Calculations on the (102) surface of stannite Cu2HgGeTe4 (I-42m) with the study of adsorption in HSE06+D4 (starting from r2SCAN's structures) (remark: at this coverage) yield a H adsorption energy (HSE06+D4) of -0.15 eV. With r2SCAN meta-GGA, we obtain for the (101) surface of TcNb3 (P4/mmm, No. 123) an E_vac − E_F of 3.74 eV. Calculations on Zn15Nd2Ge2 (R-3m, No. 166) with r2SCAN meta-GGA yield a B_0 of 88 GPa. With r2SCAN meta-GGA, we obtain for Sc3AsS2 (Immm, No. 71) a modulus of rigidity (G) of 63 GPa and an elastic modulus of 155 GPa.